{"formula": "baddeleyite-type hafnium oxide", "case": "complex formed by an Al atom occupying a Hf lattice site and the H interstitial, net spin 1 μB at charge -1 and 0 μB at charge -2, in a metastable form at charge -1", "xc": "DFT-r2SCAN", "remark": "one charge is never the lowest (negative U); it has rearranged away from the named sites; this method missed its lab check", "(−/2−) level relative to the valence band maximum [eV]": 2.05, "(−/2−) level's depth below the conduction band minimum [eV]": 2.54}
{"formula": "ZrO2 (zirconia)", "sg": "Pca21, No. 29", "case": "Ge atom occupying a Zr lattice site", "xc": "DFT-HSE06", "remark": "the host's gap may be too narrow", "(0/2−) level relative to the valence band maximum [eV]": 3.85, "(0/2−) level's depth below the conduction band minimum [eV]": 1.68}
{"formula": "4H-silicon carbide", "case": "complex formed by a B atom occupying a Si lattice site and a B atom occupying a Si lattice site, in its lowest form at each charge", "xc": "DD-r2SCAN", "remark": "not checked against measurements", "(0/−) level relative to the valence band maximum [eV]": 1.03, "pressure coefficient of the (0/-1) transition level relative to the valence band maximum [meV/GPa]": -2, "pressure derivative of the (0/-1) level depth below the conduction-band minimum [meV/GPa]": 5}
{"formula": "α-Al2O3", "sg": "R-3c", "case": "Cr on Al's site, net spin 1 μB at charge +2 and 2 μB at charge +1", "xc": "HISS", "remark": "this method missed its lab check", "(2+/+) level relative to the valence band maximum [eV]": 0.26, "(2+/+) level's depth below the conduction band minimum [eV]": 9.18}
{"formula": "Ga on S's site in free-standing monolayer GaS", "xc": "dielectric-dependent range-separated hybrid r2SCAN", "remark": "the same atoms are lower as another defect; such values missed their lab check", "(+/0) level relative to the valence band maximum [eV]": 1.28, "(+/0) level's depth below the conduction band minimum [eV]": 3.01, "vacuum-aligned ε(+1/0) [eV]": -6.05}
{"formula": "amorphous InGaZnO4 (quenching rate = 270 K/ps) with one O atom replaced by N", "case": "at an O site originally bonded to Ga at 1.88 Å, In at 2.08 Å, Zn at 2.28 Å, In at 2.36 Å", "xc": "DFT-HSE06", "remark": "a learned potential made the glass; not checked against measurements, and a related check on crystals missed; one site in one model; includes a lasting rearrangement of the glass", "(+/−) level relative to the valence band maximum [eV]": 1.41}
{"formula": "wurtzite AlN", "sg": "P63mc", "case": "Si on Al's site next to a vacancy of N, in its lowest form at each charge", "xc": "DD-r2SCAN", "remark": "not checked against measurements", "(0/−) level relative to the valence band maximum [eV]": 5.27, "pressure coefficient of the (0/-1) transition level relative to the valence band maximum [meV/GPa]": 8, "pressure derivative of the (0/-1) level depth below the conduction-band minimum [meV/GPa]": 36}
{"formula": "β-gallium oxide", "sg": "C2/m, No. 12", "case": "B interstitial", "xc": "r2SCAN with HSE06 band edges + a hydrogenic model with r2SCAN's band mass", "remark": "a lower state may be missing; the host's gap may be too narrow", "(+/0) level relative to the valence band maximum [eV]": 4.17, "(+/0) level's depth below the conduction band minimum [eV]": 0.03}
{"formula": "zincblende Ge0.5Si0.5", "case": "Au atom occupying a Si lattice site", "xc": "r2SCAN with HSE06 band edges", "remark": "spin-orbit coupling matters here, and is left out; less sure for a partly filled d or f shell", "(0/−) level relative to the valence band maximum [eV]": 0.67, "(0/−) level's depth below the conduction band minimum [eV]": 0.42}
{"formula": "zircon-type hafnium silicate", "case": "Mo interstitial", "xc": "DFT-HSE06", "remark": "a lower state may be missing; less sure for a partly filled d or f shell; an unsure finite-size correction; the host's gap may be too narrow; this method missed its lab check", "(6+/5+) level relative to the valence band maximum [eV]": 0.64, "(6+/5+) level's depth below the conduction band minimum [eV]": 6.58}
{"formula": "diamond-cubic Ge", "sg": "Fd-3m", "case": "S on Ge's site", "xc": "G₀W₀@r2SCAN + r2SCAN relaxation energies", "remark": "an unsure finite-size correction; spin-orbit coupling matters here, and is left out; a charge may not be stable; not converged with the cell's size; not checked against measurements", "(2+/+) level relative to the valence band maximum [eV]": 0.18, "experiment": "Ge (Fd-3m): defect level below the conduction band = 280 meV (for S, double donor, neutral state D0 (0/+), substitutional)"}
{"formula": "vacancy of Mo beside O on S's site in free-standing monolayer 2H-MoS2", "xc": "dielectric-dependent range-separated hybrid r2SCAN", "remark": "such values missed their lab check", "(+/0) level relative to the valence band maximum [eV]": 0.21, "(+/0) level's depth below the conduction band minimum [eV]": 2.54, "vacuum-aligned ε(+1/0) [eV]": -6.45, "(0/−) level relative to the valence band maximum [eV]": 1.48, "(0/−) level's depth below the conduction band minimum [eV]": 1.27, "vacuum-aligned ε(0/-1) [eV]": -5.18}